DFT results

Task: estimate the HSE06 result for O-vacancy defect near the interface of an amorphous HfO$_2$ film on amorphous InGa$_3$Zn$_2$O$_8$ (5.5 Å into the amorphous HfO2 from interface 2, at a site bonded to 4 Hf) (remark: one site in one model; one charge is only metastable; this method missed its lab check).
Answer: transition level above valence band of amorphous InGa3Zn2O8 (+1/0) 3.67 eV, transition level below conduction band of amorphous InGa3Zn2O8 (+1/0) -0.81 eV, transition level above valence band of amorphous HfO2 (+1/0) 3.57 eV and transition level below conduction band of amorphous HfO2 (+1/0) 1.98 eV

Task: estimate the HSE06 result for O-vacancy defect near the interface of an amorphous Al$_2$O$_3$ film on amorphous InGa$_3$Zn$_2$O$_8$ (3.0 Å into the amorphous Al2O3 from interface 1, at a site bonded to 3 Al) (remark: one site in one model; a metastable level; this method missed its lab check).
Answer: transition level above valence band of amorphous InGa3Zn2O8 (+1/0) 2.69 eV, transition level below conduction band of amorphous InGa3Zn2O8 (+1/0) 0.17 eV, transition level above valence band of amorphous Al2O3 (+1/0) 2.38 eV and transition level below conduction band of amorphous Al2O3 (+1/0) 3.06 eV